Calculated properties

r2SCAN+rVV10 predicts that a C atom (bonded to 3 H and C) of intact adsorbed EtSH on (2×2) adatom and rest-atom reconstruction of bare Si(111) (coverage = 0.65/nm2) (remark: the real surface's full reconstruction is left out; at best metastable, as a reacted form is lower) has a bond length C-H of 1.09 Å, a bond length C-C of 1.52 Å and a height above the adsorbate-free surface's top heavy atom of 2.6 Å.